{"compound": "bare β-Si3N4(0001)", "system": "surface N atom (bonded to 2 Si, and to C of the adsorbate; 0.2 Å below the adsorbate-free surface's top heavy atom) beside intact adsorbed HCOOH, coverage 0.67 per nm²", "method": "r²SCAN on r²SCAN+rVV10 geometries", "remark": "the surface is metastable, as it has a lower form; at best metastable, as a reacted form is lower", "Bader atomic charge q(N) in the electronic ground state [e]": -1.92, "final-state Bader charge of N, including the core-hole charge [e]": -1.52}
{"compound": "non-crystalline SiO2 carrying 4.1 OH per nm² of surface", "system": "N atom (in C6H18N3Ta; bonded to 2 C and Ta; one of 3 alike) of the adsorbed product of the step O-H* + O-Ta(NMe2)4* → (O)2Ta(NMe2)3* + HNMe2 (earlier: Ta(NMe2)5 binds at O-H and loses NMe2 as HNMe2), coverage = 0.69/nm2", "method": "r²SCAN on r²SCAN+rVV10 geometries", "remark": "one small patch, and a learned potential made the glass; the surface is metastable, as it has a lower form; the product may have lower forms", "Bader atomic charge q(N) in the electronic ground state [e]": -1.25, "final-state Bader charge of N, including the core-hole charge [e]": -1.18, "increase in the adsorbate's Bader electron population with the core hole (an overestimate of the charge transfer)": 0.14, "difference between the highest and lowest initial-state N 1s shifts of like atoms [eV]": 0.51}
{"compound": "bare m-HfO2(001) surface", "system": "N atom (bonded to 2 C and Hf) of intact adsorbed HfCp(NMe2)3, coverage = 0.95/nm2", "method": "r²SCAN on r²SCAN+rVV10 geometries", "remark": "the surface is metastable, as it has a lower form; partly dissociated, with a bond stretched by over 18%; a bond of the surface opens", "Bader atomic charge q(N) in the electronic ground state [e]": -1.24, "final-state Bader charge of N, including the core-hole charge [e]": -1.18, "increase in the adsorbate's Bader electron population with the core hole (an overestimate of the charge transfer)": 0.19}